Computed values

Crystal	Symmetry	Theory	Remark	Average first-shell bond length around the Se site [Å]
ScGe2BiSe5	R3m	r²SCAN+rVV10	doubtful: the result may have an error that comes from the set-up or the analysis	2.768
AgSeO3	P21/m	GGA-PBEsol	-	1.838